Computed values

Q: What does DFT-r2SCAN give for TlCu4Se3 (No. 123)?
A: The plasma energy in r2SCAN is 2.38 eV, the resistivity at 300 K of a square wire 8 nm wide in r2SCAN is 74.2 μΩ cm, the phonon-limited resistivity at 77 K by Ziman's formula in r2SCAN is 13.86 μΩ cm, the Drude lifetime of the electrons at 300 K in r2SCAN is 12.9 fs, the rise of the phonon-limited resistivity with temperature at 300 K in r2SCAN is 0.345 % per K and the ratio of the highest to the lowest resistivity by direction in r2SCAN is 4.69.

Task: estimate the DFT-r2SCAN result for NiPd3Si4 (No. 11).
Answer: plasma energy in r2SCAN 5.08 eV, resistivity at 300 K of a square wire 8 nm wide in r2SCAN 21.3 μΩ cm, phonon-limited resistivity at 77 K by Ziman's formula in r2SCAN 2.52 μΩ cm, Drude lifetime of the electrons at 300 K in r2SCAN 11.4 fs, rise of the phonon-limited resistivity with temperature at 300 K in r2SCAN 0.370 % per K and ratio of the highest to the lowest resistivity by direction 1.44

Q: What does the bands' velocities (r²SCAN, with PBEsol's spin-orbit correction) give for Sc5Sb4Te (No. 12) (spin-orbit: if heavy)?
A: The plasma energy in r2SCAN is 3.18 eV.

Task: estimate the the bands' velocities (r²SCAN, with PBEsol's spin-orbit correction) result for fluorite-type PtGa2 (No. 225).
Answer: plasma energy in r2SCAN 8.06 eV

Q: What does DFT-r2SCAN give for Y8As4S3 (No. 12)?
A: The plasma energy in r2SCAN is 3.07 eV, the resistivity at 300 K of a square wire 8 nm wide in r2SCAN is 72.9 μΩ cm, the phonon-limited resistivity at 77 K by Ziman's formula in r2SCAN is 6.75 μΩ cm, the Drude lifetime of the electrons at 300 K in r2SCAN is 11.0 fs, the rise of the phonon-limited resistivity with temperature at 300 K in r2SCAN is 0.368 % per K and the ratio of the highest to the lowest resistivity by direction in r2SCAN is 1.09.

Q: What does DFT-r2SCAN give for CaAg2Al3 (No. 191)?
A: The plasma energy in r2SCAN is 5.48 eV, the resistivity at 300 K of a square wire 8 nm wide in r2SCAN is 21.4 μΩ cm, the phonon-limited resistivity at 77 K by Ziman's formula is 1.53 μΩ cm, the Drude lifetime of the electrons at 300 K in r2SCAN is 15.2 fs, the rise of the phonon-limited resistivity with temperature at 300 K in r2SCAN is 0.373 % per K and the ratio of the highest to the lowest resistivity by direction in r2SCAN is 1.47.

Task: estimate the DFT-r2SCAN result for W3Mo4 (I4/mmm).
Answer: plasma energy in r2SCAN 7.52 eV, resistivity at 300 K of a square wire 8 nm wide in r2SCAN 17.4 μΩ cm, phonon-limited resistivity at 77 K by Ziman's formula in r2SCAN 0.75 μΩ cm, Drude lifetime of the electrons at 300 K in r2SCAN 13.4 fs, rise of the phonon-limited resistivity with temperature at 300 K in r2SCAN 0.378 % per K and ratio of the highest to the lowest resistivity by direction in r2SCAN 1.01

Q: What does DFT-r2SCAN give for Nb6GaC4 (No. 63)?
A: The plasma energy in r2SCAN is 3.06 eV, the resistivity at 300 K of a square wire 8 nm wide in r2SCAN is 63.0 μΩ cm, the phonon-limited resistivity at 77 K by Ziman's formula in r2SCAN is 6.31 μΩ cm, the Drude lifetime of the electrons at 300 K in r2SCAN is 9.2 fs, the rise of the phonon-limited resistivity with temperature at 300 K is 0.417 % per K and the ratio of the highest to the lowest resistivity by direction in r2SCAN is 1.67.

Task: estimate the DFT-r2SCAN result for Th2Pd (No. 140).
Answer: plasma energy in r2SCAN 3.86 eV, resistivity at 300 K of a square wire 8 nm wide in r2SCAN 66.0 μΩ cm, phonon-limited resistivity at 77 K by Ziman's formula in r2SCAN 11.41 μΩ cm, Drude lifetime of the electrons at 300 K in r2SCAN 6.5 fs, rise of the phonon-limited resistivity with temperature at 300 K in r2SCAN 0.340 % per K and ratio of the highest to the lowest resistivity by direction in r2SCAN 1.03

Task: estimate the DFT-r2SCAN result for rock-salt NdSe (Fm-3m).
Answer: plasma energy in r2SCAN 6.35 eV, resistivity at 300 K of a square wire 8 nm wide in r2SCAN 41.3 μΩ cm, phonon-limited resistivity at 77 K by Ziman's formula 6.67 μΩ cm, Drude lifetime of the electrons at 300 K in r2SCAN 3.9 fs, rise of the phonon-limited resistivity with temperature at 300 K in r2SCAN 0.342 % per K and ratio of the highest to the lowest resistivity by direction in r2SCAN 1.00

Task: estimate the DFT-r2SCAN result for Y2RuGa4Si2 (I4/mmm).
Answer: plasma energy in r2SCAN 3.97 eV, resistivity at 300 K of a square wire 8 nm wide in r2SCAN 51.4 μΩ cm, phonon-limited resistivity at 77 K by Ziman's formula in r2SCAN 6.84 μΩ cm, Drude lifetime of the electrons at 300 K in r2SCAN 7.3 fs, rise of the phonon-limited resistivity with temperature at 300 K 0.362 % per K and ratio of the highest to the lowest resistivity by direction in r2SCAN 1.82

Task: estimate the the bands' velocities (r²SCAN, with PBEsol's spin-orbit correction) result for AuCu3-type YTl3 (No. 221).
Answer: plasma energy in r2SCAN 5.63 eV

Q: What does DFT-r2SCAN give for Hf4AlC2 (No. 63)?
A: The plasma energy in r2SCAN is 3.61 eV, the resistivity at 300 K of a square wire 8 nm wide in r2SCAN is 27.9 μΩ cm, the phonon-limited resistivity at 77 K by Ziman's formula in r2SCAN is 4.55 μΩ cm, the Drude lifetime of the electrons at 300 K in r2SCAN is 11.5 fs, the rise of the phonon-limited resistivity with temperature at 300 K is 0.407 % per K and the ratio of the highest to the lowest resistivity by direction in r2SCAN is 2.35.

Q: What does the bands' velocities (r²SCAN, with PBEsol's spin-orbit correction) give for Ca3PtIn3Ge2 (No. 189)?
A: The plasma energy in r2SCAN is 3.04 eV.

Task: estimate the DFT-r2SCAN result for CaLaSi4 (No. 119).
Answer: plasma energy in r2SCAN 4.18 eV, resistivity at 300 K of a square wire 8 nm wide in r2SCAN 34.8 μΩ cm, phonon-limited resistivity at 77 K by Ziman's formula in r2SCAN 3.77 μΩ cm, Drude lifetime of the electrons at 300 K in r2SCAN 9.8 fs, rise of the phonon-limited resistivity with temperature at 300 K 0.381 % per K and ratio of the highest to the lowest resistivity by direction in r2SCAN 3.54

Q: What does DFT-r2SCAN give for Tm4S3 (No. 166)?
A: The plasma energy in r2SCAN is 2.63 eV, the resistivity at 300 K of a square wire 8 nm wide in r2SCAN is 79.0 μΩ cm, the phonon-limited resistivity at 77 K by Ziman's formula in r2SCAN is 11.83 μΩ cm, the Drude lifetime of the electrons at 300 K is 11.4 fs, the rise of the phonon-limited resistivity with temperature at 300 K in r2SCAN is 0.355 % per K and the ratio of the highest to the lowest resistivity by direction in r2SCAN is 2.21.

Q: What does the bands' velocities (r²SCAN, with PBEsol's spin-orbit correction) give for CuAu2SbTe4 (No. 121)?
A: The plasma energy in r2SCAN is 2.23 eV.

Q: What does the bands' velocities (r²SCAN, with PBEsol's spin-orbit correction) give for Hf2GaN (No. 194)?
A: The plasma energy in r2SCAN is 4.14 eV.

Task: estimate the DFT-r2SCAN result for Ti4NbC4 (No. 87).
Answer: plasma energy in r2SCAN 3.69 eV, resistivity at 300 K of a square wire 8 nm wide in r2SCAN 42.6 μΩ cm, phonon-limited resistivity at 77 K by Ziman's formula in r2SCAN 2.73 μΩ cm, Drude lifetime of the electrons at 300 K in r2SCAN 11.2 fs, rise of the phonon-limited resistivity with temperature at 300 K 0.473 % per K and ratio of the highest to the lowest resistivity by direction in r2SCAN 1.58

Q: What does DFT-r2SCAN give for HgPb4 (No. 166)?
A: The plasma energy in r2SCAN is 7.89 eV, the resistivity at 300 K of a square wire 8 nm wide in r2SCAN is 45.8 μΩ cm, the phonon-limited resistivity at 77 K by Ziman's formula is 9.62 μΩ cm, the Drude lifetime of the electrons at 300 K in r2SCAN is 2.0 fs, the rise of the phonon-limited resistivity with temperature at 300 K in r2SCAN is 0.335 % per K and the ratio of the highest to the lowest resistivity by direction in r2SCAN is 1.02.

Q: What does the bands' velocities (r²SCAN, with PBEsol's spin-orbit correction) give for AgI2 (No. 12)?
A: The plasma energy in r2SCAN is 3.30 eV.

Q: What does the bands' velocities (r²SCAN, with PBEsol's spin-orbit correction) give for BaTa7O9 (No. 123)?
A: The plasma energy in r2SCAN is 2.79 eV.

Task: estimate the DFT-r2SCAN result for Sc8HfN6 (No. 148).
Answer: plasma energy in r2SCAN 3.22 eV, resistivity at 300 K of a square wire 8 nm wide in r2SCAN 31.7 μΩ cm, phonon-limited resistivity at 77 K by Ziman's formula in r2SCAN 1.35 μΩ cm, Drude lifetime of the electrons at 300 K 19.6 fs, rise of the phonon-limited resistivity with temperature at 300 K in r2SCAN 0.466 % per K and ratio of the highest to the lowest resistivity by direction in r2SCAN 5.19

Task: estimate the DFT-r2SCAN result for Zr3TaC2N2 (No. 166).
Answer: plasma energy in r2SCAN 6.70 eV, resistivity at 300 K of a square wire 8 nm wide in r2SCAN 29.9 μΩ cm, phonon-limited resistivity at 77 K by Ziman's formula 1.86 μΩ cm, Drude lifetime of the electrons at 300 K in r2SCAN 5.8 fs, rise of the phonon-limited resistivity with temperature at 300 K in r2SCAN 0.434 % per K and ratio of the highest to the lowest resistivity by direction in r2SCAN 1.09

Task: estimate the DFT-r2SCAN result for Hf6C5 (No. 12).
Answer: plasma energy in r2SCAN 3.83 eV, resistivity at 300 K of a square wire 8 nm wide in r2SCAN 29.9 μΩ cm, phonon-limited resistivity at 77 K by Ziman's formula in r2SCAN 1.59 μΩ cm, Drude lifetime of the electrons at 300 K in r2SCAN 19.4 fs, rise of the phonon-limited resistivity with temperature at 300 K in r2SCAN 0.482 % per K and ratio of the highest to the lowest resistivity by direction in r2SCAN 1.45

Q: What does the bands' velocities (r²SCAN, with PBEsol's spin-orbit correction) give for AcPtGe3 (No. 107)?
A: The plasma energy in r2SCAN is 4.73 eV.

Q: What does the bands' velocities (r²SCAN, with PBEsol's spin-orbit correction) give for Sc3TaRu4 (No. 229) (spin-orbit: if heavy)?
A: The plasma energy in r2SCAN is 6.09 eV.

Task: estimate the DFT-r2SCAN result for Sc4Ni2In5 (No. 10).
Answer: plasma energy in r2SCAN 4.15 eV, resistivity at 300 K of a square wire 8 nm wide in r2SCAN 22.4 μΩ cm, phonon-limited resistivity at 77 K by Ziman's formula in r2SCAN 6.02 μΩ cm, Drude lifetime of the electrons at 300 K in r2SCAN 8.9 fs, rise of the phonon-limited resistivity with temperature at 300 K 0.352 % per K and ratio of the highest to the lowest resistivity by direction in r2SCAN 3.01

Q: What does DFT-r2SCAN give for ScNi2Si2 (No. 139)?
A: The plasma energy in r2SCAN is 5.12 eV, the resistivity at 300 K of a square wire 8 nm wide in r2SCAN is 17.8 μΩ cm, the phonon-limited resistivity at 77 K by Ziman's formula in r2SCAN is 1.99 μΩ cm, the Drude lifetime of the electrons at 300 K in r2SCAN is 11.6 fs, the rise of the phonon-limited resistivity with temperature at 300 K in r2SCAN is 0.387 % per K and the ratio of the highest to the lowest resistivity by direction in r2SCAN is 1.88.

Q: What does DFT-r2SCAN give for La6TbSe8 (No. 225)?
A: The plasma energy in r2SCAN is 3.45 eV, the resistivity at 300 K of a square wire 8 nm wide in r2SCAN is 48.6 μΩ cm, the phonon-limited resistivity at 77 K by Ziman's formula is 6.79 μΩ cm, the Drude lifetime of the electrons at 300 K in r2SCAN is 11.7 fs, the rise of the phonon-limited resistivity with temperature at 300 K in r2SCAN is 0.348 % per K and the ratio of the highest to the lowest resistivity by direction in r2SCAN is 1.00.

Q: What does the bands' velocities (r²SCAN, with PBEsol's spin-orbit correction) give for ordered Hf0.5Ti0.5Ge2 (No. 38)?
A: The plasma energy in r2SCAN is 2.96 eV.

Task: estimate the DFT-r2SCAN result for L21 ScNi2In.
Answer: plasma energy in r2SCAN 5.37 eV, resistivity at 300 K of a square wire 8 nm wide in r2SCAN 21.7 μΩ cm, phonon-limited resistivity at 77 K by Ziman's formula in r2SCAN 2.64 μΩ cm, Drude lifetime of the electrons at 300 K in r2SCAN 11.8 fs, rise of the phonon-limited resistivity with temperature at 300 K in r2SCAN 0.352 % per K and ratio of the highest to the lowest resistivity by direction in r2SCAN 1.00